First-principles data

LDA predicts that BaPbHfNbO6 (F-43m) (remark: doubtful: it includes the strain energy of another functional's geometry) has a mixing energy relative to Ba2HfNbO6 and Pb2HfNbO6 in the Fm-3m structure of 1.276 meV per atom.